When a neutral Ir-on-Hf antisite defect in Cu3Au-type HfIr$_{3}$ (supercell size: 32 atoms) is calculated with DFT (PBE), the D(E) averaged from about 0.4 eV below to about 0.4 eV above E$_{F}$ is 0.696 states/eV per atom.
As measured, MoC (P-6m2) has a = 2.898, c = 2.809 Å (WC type, 298 K). When γ-molybdenum monocarbide is calculated with DFT (PBE), the length of lattice vector a is 2.913 Å and the unit-cell parameter c is 2.824 Å.
When the (010) surface plane of ZrPtSi (Pnma) (5.9 Å thick) is calculated with AM05 (remark: doubtful: it includes the strain energy of another functional's geometry), the surface energy per unit area is 2.60 J/m^2.
When a neutral vacancy on the Sc sublattice (site 3 of 3) in GaSc$_{5}$N$_{6}$ (P$\bar{6}$m2) (36-atom simulation cell, with respect to the elemental phases) is calculated with optB88-vdW (remark: doubtful: it includes the strain energy of another functional's geometry), the formation energy E$_{f}$ is 10.08 eV.
When a neutral S-on-W antisite in WMo3S7Se (P3m1) (48-atom cell, from the pure elements) is calculated with PBE+D3(BJ), the formation energy E$_{f}$ is 5.61 eV.
When a neutral vacancy on the Si sublattice (site 1 of 2) in Pd$_{6}$Si$_{2}$Ge (P3) (supercell size: 27 atoms) is calculated with DFT-LDA, the D(E) averaged from about 0.4 eV below to about 0.4 eV above E$_{F}$ is 0.346 states/eV per atom.
We ran WC on an isolated sheet of AlNbAs$_{2}$Br$_{2}$ (Pm) (2-layer) (remark: doubtful) and found that its EA is 5.22 eV.
When CaMgF4 (P4/mmm) is calculated with PW91, the ΔE$_{mix}$ vs. Fm$\bar{3}$m CaF$_{2}$ and Fm$\bar{3}$m MgF$_{2}$ is 43.64 meV atom⁻¹.
We ran DFT (r2SCAN) on Al substituting for Si in HfSiC2 (R3m) (1 in 7) and found that its length of lattice vector a is 3.321 Å, its unit-cell parameter c is 16.62 Å, its doped-site bond distance d$_{avg}$, averaged over the 4 nearest neighbours is 2.108 Å and its lattice volume change on a per-atom basis is 0.987 %.
We ran r²SCAN+rVV10 on a sheet of MoReS3Se (Pm) (1 layer) and found that its D(E) averaged from about 0.2 eV below to about 0.2 eV above E$_{F}$ is 0.526 states/eV per atom.
We ran PBE+D2 on an I-on-Cl substitution in a sheet of zirconium chloronitride (ZrNCl) (1 of 8 replaced) (remark: doubtful) and found that its EA is 4.52 eV.
When RuNiGeSi (P2$_{1}$/m) is calculated with SevenNet-0 (machine-learned potential), the lowest zone-centre optic mode frequency (negative when imaginary) is 83.44 cm^-1.
When ordered ReS1.25Se0.75 (Pm) is calculated with PBE+D3(BJ), the theoretical density is 8.634 g/cm³, the mean nearest-neighbour (NN) spacing is 2.418 Å, the length of lattice vector a is 5.747 Å, the cell length b is 3.053 Å, the unit-cell parameter c is 12.52 Å and the β angle of the conventional unit cell is 90.86 deg.
We ran DFT (PBE) on a Br-on-Te substitution in a sheet of ordered Sc$_{2}$S$_{0.5}$Se$_{1.5}$Te (1 of 4 replaced) and found that its length of lattice vector a is 3.871 Å, its cell length b is 6.738 Å, its thickness between the outermost atoms is 6.692 Å, its doped-site bond distance d$_{avg}$, averaged over the 3 nearest neighbours is 2.771 Å and its ΔA$_{atom}$/A$_{atom}$ is -1.583 %.
When an isolated sheet of CdGeBr$_{6}$ (R3) (3-layer) is calculated with PBE+D3(BJ) (remark: doubtful), the EA is 5.53 eV.
We ran DFT (PBEsol) on a (110) film of AlAs (about 14 Å thick) and found that its length of lattice vector a is 4.020 Å, its cell length b is 5.685 Å, its mean nearest-neighbour (NN) spacing is 2.443 Å and its thickness between the outermost atoms is 12.47 Å.
When an isolated sheet of PbGeS$_{3}$ (P2$_{1}$/c) (1-layer slab) is calculated with DFT-LDA, the ionization potential is 6.10 eV.
We ran DFT (PBEsol) on the (11$\bar{2}$0) surface plane of Si$_{3}$GeSn$_{2}$ (P3m1) (4.1 Å layer with hydrogen surface passivation) and found that its ionization potential is 5.02 eV.
We ran DFT (PBE) on Y$_{3}$Si$_{2}$I (P$\bar{3}$m1) and found that its D(E) averaged from about 0.4 eV below to about 0.4 eV above E$_{F}$ is 0.324 states/eV per atom.
We ran DFT (r2SCAN) on S substituting for P in BaCd2P2 (P-3m1) (1 in 12) and found that its ΔE$_{sub}$ is -0.36 eV.
When an isolated sheet of ordered GaSe$_{0.5}$S$_{0.5}$ (P6$_{3}$mc) (1-layer slab) is calculated with PBE+D3(BJ), the theoretical minimum direct band gap is 2.333 eV.
We ran PBE+D3 on a neutral vacancy on the In sublattice (site 2 of 3) in ordered In$_{1.5}$Al$_{1.5}$N$_{2}$P (P3m1) (supercell size: 36 atoms) and found that its D(E) averaged from about 0.4 eV below to about 0.4 eV above E$_{F}$ is 0.116 states/eV per atom.
When a neutral vacancy on the Al sublattice (site 1 of 3) in ordered Ga$_{0.5}$Al$_{1.5}$O$_{3}$ (Cm) (30-atom simulation cell, with respect to the elemental phases) is calculated with DFT (PBE), the formation energy E$_{f}$ is 11.82 eV.
We ran optB88-vdW on an isolated sheet of ordered W$_{0.5}$Mo$_{0.5}$Se$_{2}$ (Pmma) (2-layer) and found that its EA is 3.97 eV.